ordered Hf0.5Zr0.5O2 (Pc), S dopant on an O site, polar orthorhombic phase, Hf and Zr in alternate (001) planes, charge +3, spin 1/2, on the O site with 2 Hf and 1 Zr at a mean 2.11 Å, about C1 symmetry, nucleus: O with 2 Hf at 2.11 to 2.43 Å and 2 Zr at 2.24 to 2.27 Å, 2.54 Å from the atom with the most spin
functional: PBEsol on HSE06 geometries
remark: this charge is never the stable one
isotropic ¹⁷O hyperfine coupling a: -6.25 MHz
axial ¹⁷O hyperfine coupling b (A∥ = a + 2b): -4.49 MHz
quadrupole coupling eQVzz/h of ¹⁷O: -1.25 MHz
net spin on the atom (in its Voronoi cell): 0.028 electrons

zinc-blende BN, Si-vacancy pair (Si_B–V_N), charge 0, spin 1, about C3v symmetry, nucleus: N with 3 B at 1.55 to 1.57 Å and 1 Si at 1.85 Å, 1.85 Å from the atom with the most spin, mean of 3 alike
functional: HSE06 hybrid DFT
isotropic ¹⁴N hyperfine coupling a: 6.46 MHz
axial ¹⁴N hyperfine coupling b (A∥ = a + 2b): 1.02 MHz
quadrupole coupling eQVzz/h of ¹⁴N: -1.03 MHz
field-gradient asymmetry η: 0.32
net spin on the atom (in its Voronoi cell): 0.036 electrons
net s spin on the atom (in its PAW sphere): 0.004 electrons

bixbyite In2O3 (Ia-3), Zr on In's site next to interstitial O, charge -1, C1 symmetry, local vibrational mode: the 3rd highest of 5, mostly of atoms other than the defect's O
functional: PBEsol at r²SCAN's lattice
remark: its lab check passed, but had no case like this; may lie within the host's longitudinal optical band
harmonic wavenumber (80-site cell, one k-point): 660 cm-1

CH3CH(CH3)NCHCHNC(CH2)CH3 adsorbate on a Ni/Si-terminated NiSi(010) slab (bulk axes b < a < c)
functional: rev-vdW-DF2
zero-point energy change on adsorption: 0.08 eV
net Bader charge on the adsorbate: -1.40 e
work function change on adsorption (one adsorbate per 1.73 nm²): -1.10 eV
highest harmonic wavenumber of the adsorbate: 3051 cm-1

rocksalt (RS) Al0.75Sc0.25N supercell with substitutional doping of 4.17 Si per 100 cations and 4.17 C per 100 anions, fully relaxed, single Al34Sc12Si2C2N46 SQS
functional: r²SCAN+rVV10
effective coordination number of N: 5.7
mean bond length of N: 2.068 Å
effective coordination number of C: 5.3
mean bond length of C: 2.073 Å

amorphous indium-gallium oxide (1:5 In:Ga), In atom (neighbours O at 2.03, 2.07, 2.08, 2.14 and 2.32 Å; nearest metal Ga at 2.99 Å; 2.76 Å from the defect) at interstitial H (charge +1; as a hydroxyl; nearest metals Ga at 2.5 Å, Ga at 2.6 Å, In at 2.8 Å, Ga at 2.8 Å and In at 2.9 Å)
functional: LAK ΔSCF on r²SCAN geometries
remark: not checked against measurements; a learned potential made the glass; without the cell's charged background, about 0.2 eV higher per unit of positive charge
core-level In 3d binding-energy shift (relative to its element's mean in the defect-free film): 0.32 eV

amorphous In-Ga-Zn oxide (In:Ga:Zn = 3:1:1), O atom (bonded to 3 In; 2.73 Å from the defect) at an O vacancy with one H 4.0 Å away (charge -1; as H on metal; the missing O was bonded to 2 In and 2 Zn; the metals nearest to the vacant site are Ga at 1.6 Å, In at 1.6 Å, Zn at 2.1 Å, Ga at 3.2 Å and Zn at 3.4 Å)
functional: HSE06 on r²SCAN geometries
remark: such values missed their lab check; a learned potential made the glass; it may ionize in a larger cell; metals trap two of the electrons, and in HSE06 such forms are almost never as stable as charge +1
quadrupole coupling C_Q of ¹⁷O: 6.32 MHz

Si(100)-(2×1), with one Cl on each dimer atom, O atom (in C13H17HfO; bonded to C and Hf) of reacted Hf(MeCp)2Me(OMe) (split into C13H17ClHfO (with Cl from the slab, with no bond to the surface) and CH3 (on Si)), coverage 0.42 per nm²
functional: PBEsol ΔSCF on r²SCAN+rVV10 geometries
remark: not checked against measurements; other products may be lower
core-level O 1s binding-energy shift (relative to O bonded to C and Hf in gaseous Hf(MeCp)2Me(OMe)): -0.45 eV

elementary step Al(C2H5)3* ⟶ Al(C2H5)2* + C2H5* on Al3Ta(110) (Al termination) precovered with 2.9 N(CH3)2/nm², simulation cell of 1.4 nm² in the surface plane
functional: rev-vdW-DF2
remark: this method missed its lab check on clean surfaces' barriers; the layer rearranges into a higher form than its reference, and a lower one may exist; any barrier to entering the layer is left out
energy of the transition state relative to the gas-phase reactant: -0.47 eV

bulk LaCl3 (P63/m), etch reaction LaCl3(s) + 2 CH3SH(g) → LaCl(SCH3)2(g) + 2 HCl(g)
functional: r²SCAN+rVV10
overall reaction energy per atom removed: 5.19 eV

pristine AlN(10-10), C atom (in C4H10Al; bonded to 3 H and C; C-C 1.54 Å) of reacted AlEt3 (split into C4H10Al (on Al and N) and C2H5 (on Al)), surface coverage 1.08 nm⁻²
functional: PBEsol ΔSCF on r²SCAN+rVV10 geometries
remark: not checked against measurements; other products may be lower
core-level C 1s binding-energy shift (relative to C bonded to 3 H and C in gaseous AlEt3): -0.04 eV

gaseous Sn(NH2)3, name: triamidotin
functional: G0W0@ωB97X-D3(BJ)//ωB97X-D3(BJ)
remark: not checked against measurements
binding energy of occupied level 7 (counted from the highest, with levels of like energy grouped): 15.9 eV
binding energy of occupied level 8 (counted from the highest, with levels of like energy grouped): 16.0 eV
binding energy of occupied level 9 (counted from the highest, with levels of like energy grouped): 16.1 eV
binding energy of occupied level 10 (counted from the highest, with levels of like energy grouped): 25.7 eV
binding energy of occupied level 11 (counted from the highest, with levels of like energy grouped): 26.3 eV

Zn2SnO4 (P4122) with H on 1.56% of the O sites (7.7×10²⁰ cm⁻³), periodic array of neutral dopants, site beside 3 Zn and 1 Sn, at the undoped r2SCAN lattice, site symmetry 1, no spin-orbit coupling
functional: r2SCAN meta-GGA
remark: not checked against measurements
shift of the valence band edge on doping (aligned at the host's cores): -0.018 eV
spectral weight kept by the valence band edge: 94 %
share of the valence band edge on H: 0.0 %
shift of the conduction band edge on doping (aligned at the host's cores): 0.113 eV
spectral weight kept by the conduction band edge: 96 %
share of the conduction band edge on H: 1.4 %

clean m-HfO2(001), surface Hf atom (bonded to 6 O, and to O of the adsorbate; 1.2 Å below the adsorbate-free surface's top heavy atom) beside intact adsorbed HCOOH, surface coverage 0.95 nm⁻²
functional: r²SCAN+rVV10
remark: the surface is metastable, as it has a lower form; at best metastable, as a reacted form is lower; a bond of the surface opens
shortest bond length Hf-O: 1.99 Å
longest bond length Hf-O: 2.31 Å
bond length Hf-O (to the adsorbate): 2.28 Å

free-standing (-111) slab of monoclinic (P21/c) ZrO2 with 6 cation layers, with 2 H2O taken up on each face, doped with 2 N for O and 1 O vacancy per 44 Å² cell, dopants in the middle layers
functional: one-shot HSE06 on r²SCAN+rVV10 orbitals and geometries
remark: not checked against measurements
solution energy (taking up NH3 and giving off H2O): 2.954 eV per N

bare (110) surface of rutile TiO2, recoil ejection of Ti from the surface, one trajectory with 27.24 eV imparted along the outward normal to Ti lying 1.44 Å below the uppermost atom and held to the surface by 5 Ti-O bonds, 1.15 nm² surface cell at 0 K
functional: r²SCAN molecular dynamics
gain in potential energy (at 47.13 fs): 17.72 eV
gain in potential energy (at 57.1 fs): 19.74 eV
gain in potential energy (at 70.62 fs): 20.53 eV
gain in potential energy (at 85.46 fs): 21.78 eV